First-principles data

Within DFT (r2SCAN), substitutional N at the O site in amorphous InGaZnO4 quenched at 3 K/ps (oxygen position formerly bound to one zinc (1.97 Å) and three indium atoms (2.10, 2.27, 2.45 Å)) (remark: a learned potential made the glass; not checked against measurements, and a related check on crystals missed; one site in one model) is found to have a reaction energy of filling the O vacancy (negative if favourable) (from ½N2, charge 0 when empty and -1 when filled, Fermi level at the conduction band minimum) of 0.63 eV and a reaction energy of filling the O vacancy (negative if favourable) (from ½N2, charge +2 when empty and -1 when filled, Fermi level at the conduction band minimum) of 1.07 eV.